Simulation summary

low-density amorphous structure of InGaZnO₄ at 5.24 grams per cubic centimetre, O atom (bonded to 2 Ga and 1 Zn; to 2 Ga and 2 Zn without the defect; 2.44 Å from the defect) at an O vacancy holding two H (charge +2; as one H on metal and a hydroxyl; the missing O was bonded to 2 Ga and 1 Zn; nearest metals Ga at 1.7 Å, Ga at 1.9 Å, In at 4.0 Å, Ga at 4.0 Å and Zn at 4.2 Å) by DFT (r2SCAN) (remark: such values missed their lab check; a learned potential made the glass; the sign means little, as η is near 1) -> ¹⁷O quadrupolar coupling constant C_Q -4.41 MHz, ηQ 0.90